First-principles data

ordered Cs0.5Rb0.5C in Pnma, No. 62; DD-r2SCANH; theoretical largest Eg near the Fermi energy: 6.403 eV; theoretical energy of the lowest unoccupied state relative to the highest occupied state: 6.403 eV
SnGe5Se3Te3 in Cm, No. 8; r2SCAN+SOC; theoretical largest Eg near the Fermi energy: 0.404 eV; theoretical energy of the lowest unoccupied state relative to the highest occupied state: 0.404 eV
LiNbO3-type zinc metastannate, Te-on-Zn substitution, substitution level 1/8; HSE06; theoretical largest Eg near the Fermi energy: 1.780 eV; theoretical energy of the lowest unoccupied state relative to the highest occupied state: 0.000 eV; vs experiment: undoped ZnSnO3 (R3c): band gap 3.4 eV
Ra2MgF6 in I4/mmm, No. 139; DD-RSH-CAM; theoretical largest Eg near the Fermi energy: 11.96 eV; theoretical energy of the lowest unoccupied state relative to the highest occupied state: 11.96 eV
Bi2Se3O10 in C2/c, Ni substituting for Se (3-fold site), 1 in 6; mBEEF; theoretical largest Eg near the Fermi energy: 1.854 eV; theoretical energy of the lowest unoccupied state relative to the highest occupied state: 0.749 eV
ScHf2NbO8 in I-4, No. 82; HSE06; theoretical largest Eg near the Fermi energy: 4.782 eV; theoretical energy of the lowest unoccupied state relative to the highest occupied state: 4.782 eV
ordered Hg0.25Zn0.75O in Pmn21, No. 31, Se-on-O substitution (site 2 of 3), substitution level 1/16; LDA; theoretical largest Eg near the Fermi energy: 0.469 eV; theoretical energy of the lowest unoccupied state relative to the highest occupied state: 0.000 eV
Fr3TeSe in P-6, No. 174, neutral Se vacancy, 30-atom simulation cell; HSE06; theoretical largest Eg near the Fermi energy: 2.016 eV; theoretical energy of the lowest unoccupied state relative to the highest occupied state: 2.016 eV